Calculated properties

O vacancy in the vicinity of the a-InGa3Zn2O8/a-Al2O3 interface, layer: amorphous Al2O3, distance from interface 1: 3.0 Å, bonded atoms: 3 Al by r2SCAN meta-GGA (remark: one site in one model; one charge is only metastable; a nearby site is lower; a lower state of another sort isn't counted; a lower structure may be missing; the same calculation in HSE06 missed its lab check) -> Fermi level above the amorphous InGa3Zn2O8 VBM at which charge states +2 and +1 have equal formation energy 2.15 eV, Fermi level above the amorphous InGa3Zn2O8 VBM at which charge states +2 and 0 have equal formation energy 2.02 eV
H interstitial near the amorphous HfO2/amorphous InGa3Zn2O8 interface, host a-InGa3Zn2O8, depth from interface 2: 0.6 Å, bonded neighbors: 1 O at q = +1, 1 Ga and 1 Hf at q = -1 by r2SCAN meta-GGA (remark: one site in one model; one charge is only metastable; the glass itself may hold the carrier; the same calculation in HSE06 missed its lab check) -> Fermi level above the amorphous InGa3Zn2O8 VBM at which charge states +1 and -1 have equal formation energy 2.33 eV